Computed values

| compound | system | theory | remark | Zn 1s XPS binding energy shift (initial-state approximation) referenced to the mean of all Zn sites in the defect-free film [eV] | initial-state zinc 1s core-electron binding energy minus that of the same atom without the defect [eV] |
|---|---|---|---|---|---|
| non-crystalline InGaZnO₄ | Zn atom (bonded to 4 O; to 5 O without the defect; 2.86 Å from the defect) at interstitial H (charge -1; as H on metal; nearest metals Ga at 1.6 Å, Zn at 1.8 Å, Zn at 2.9 Å, Ga at 3.1 Å and Zn at 3.5 Å) | r²SCAN | not checked against measurements; a learned potential made the glass; usually not the lowest form at this charge; includes a lasting rearrangement of the glass; without the cell's charged background, about 0.2 eV higher per unit of positive charge; with the core hole its sign may differ | -0.23 | 0.21 |
| amorphous In-Ga-Zn oxide (In:Ga:Zn = 1:2:1) | Zn atom (bonded to 4 O; to 5 O without the defect; 2.38 Å from the defect) at an O vacancy holding one H (charge +1; as H on metal; the missing O was bonded to 1 In, 2 Ga and 1 Zn; nearest metals Ga at 1.8 Å, Ga at 2.1 Å, In at 2.2 Å, Zn at 2.4 Å and Zn at 3.6 Å) | r²SCAN | not checked against measurements; a learned potential made the glass; without the cell's charged background, about 0.2 eV higher per unit of positive charge; with the core hole its sign may differ | 0.34 | 0.47 |
| amorphous Ga-Zn-O with Ga:Zn = 1:2 | Zn atom (bonded to 4 O; 3.54 Å from the defect) at interstitial H (charge -1; as H on metal; nearest metals Ga at 1.5 Å, Zn at 2.2 Å, Zn at 2.3 Å, Zn at 2.9 Å and Zn at 3.4 Å) | r²SCAN | not checked against measurements; a learned potential made the glass; usually not the lowest form at this charge; without the cell's charged background, about 0.2 eV higher per unit of positive charge; with the core hole its sign may differ | 0.05 | -0.03 |
| amorphous In-Ga-Zn oxide (In:Ga:Zn = 1:1:4) | Zn atom (bonded to 5 O; 3.96 Å from the defect) at an O vacancy holding one H (charge -1; as H on metal; the missing O was bonded to 1 In and 3 Zn; nearest metals Zn at 1.6 Å, Zn at 1.8 Å, In at 2.0 Å, Zn at 2.1 Å and Zn at 3.5 Å) | r²SCAN | not checked against measurements; a learned potential made the glass; it may ionize in a larger cell; metals trap two of the electrons, and in HSE06 such forms are almost never as stable as charge +1; without the cell's charged background, about 0.2 eV higher per unit of positive charge; with the core hole its sign may differ | 0.15 | -0.12 |